When HfPtS4 (hafnium platinum sulfide) in P2/m, monoclinic (under biaxial strain of -1.2% in the (100) plane) is calculated with GW (G0W0 from PBE), the calculated E_g^dir is 1.480 eV.
We ran rigid-ion Morse (force field) on Ti3GeO8 in P3m1, trigonal (under biaxial strain of -1% in the (11-20) plane) and found that its mean atomic volume is 22 Å³ per atom.
We ran PBEsol+U on ZnO (zinc oxide) in P63/mmc, hexagonal (remark: doubtful: it includes the strain energy of another functional's geometry) and found that its energy difference ΔE with respect to the wurtzite phase is 287.7 meV atom⁻¹.
We ran r²SCAN+D3(BJ) on YOBiS2 in P4/nmm, tetragonal (remark: doubtful: the k-points may have missed a band edge, or a crossing of bands) and found that its calculated E_g^dir is 1.018 eV.
We ran r²SCAN on B2 WMo (under biaxial strain of -0.75% in the (001) plane) and found that its calculated band-gap energy is 0.0 eV.
We ran PBEsol on Sn2GeSi in R3m, rhombohedral (under 1 GPa) and found that its volumetric change is -1.668 %.
When CaPbZr2O6 in P4/mmm is calculated with SevenNet-0+D3(BJ) (machine-learned potential) (remark: without LO-TO splitting), the highest Γ-point phonon frequency is 832 1/cm.
When MgZnO2 (magnesium zinc oxide) in P3m1, trigonal (biaxially strained by +1.5% in the (0001) plane, cell otherwise fixed) is calculated with GW (G0W0 from PBE), the calculated band-gap energy is 3.3 eV. Experiment gives Mg0.5Zn0.5O (alloy) a band gap of 4.5 eV (film, metastable solid solution).